Simulation summary

According to ωB97M(2)//PBE0-D3(BJ), the gas-phase reaction Al(N(CH3)2)2(iPr-amd) → Al(N(CH3)2)2 + iPr-amd (iPr-amd: N,N'-diisopropylacetamidinate) (remark: not checked against measurements) has a reaction enthalpy at 298 K of 501.6 kJ/mol.

At the ωB97M-V//r2SCAN+rVV10 with a CCSD(T) cluster correction level, the etch step (*N)2(*NH)Si(NH2) + HF(g) → (*N)2SiF(NH2)···*NH2 (HF adding across the Si-N back bond (to *NH)) on β-Si3N4(0001) with 6.0 NH2 and 6.0 NH per nm² (1.50 nm² cell) (remark: not checked against measurements) shows an adsorption energy before reaction (negative if bound) of -0.63 eV and a reaction energy (from the separated reactants to the product) of 0.38 eV.

According to scalar-relativistic r2SCAN, an isolated pair of neutral Tc and Te atoms (lowest electronic state found, classical scattering by the repulsive part of the potential, Te striking Tc at rest, by laboratory energy) (remark: not checked against measurements) has a nuclear stopping cross section (at 230 eV) of 619 eV Å², a nuclear stopping cross section (at 691 eV) of 1180 eV Å², a nuclear stopping cross section (at 2303 eV) of 2180 eV Å² and a nuclear stopping cross section (at 6910 eV) of 3560 eV Å².

At the GGA-PBEsol level, the band of the rock of CH3 bonded to Ge (2 modes per cell) at the reacting site after the step SiH3CH3(g) → SiH3* + CH3* (at neighbouring atoms of two dimers in one row (bare Ge and bare Ge)) on Si(001)-(2×1) surface terminated with hydrogen except at the reaction site (2.4 nm² surface cell) (remark: the product may have lower forms) shows a harmonic wavenumber (intensity-weighted mean) of 761 cm-1.